Calculated properties

compound, space group, system, functional, remark, surface energy σ [J/m2]
HfNiSi3, Cmmm, "(100) surface, 7.7 Å film", PET-OMat-S (machine-learned potential), -, 1.37
Sn2AgPd2(10-10) slab, P-3m1, 7.8 Å film, PET-OMat-S (machine-learned potential), -, 1.00
SnPd6Te2(10-10) slab, P-62m, 12.9 Å film, HSE06, doubtful: it includes the strain energy of another functional's geometry, 0.62
Mg2BN2Br(001) slab, C2/c, 12.2 Å film, r²SCAN, -, 0.58
TiZr2Mg(110) slab, P4/mmm, 6.4 Å film, HSE06, doubtful: it includes the strain energy of another functional's geometry, 1.65
AuY6Se5(010) slab, C2/m, 6.1 Å film, vdW-DF-C09, doubtful: it includes the strain energy of another functional's geometry, 1.24
Mg2Ba3(101) slab, P4/mmm, 16.8 Å film, r²SCAN, -, 0.48
Ag3Pt(11-20) slab, R-3m, 7.0 Å film, r²SCAN, -, 1.32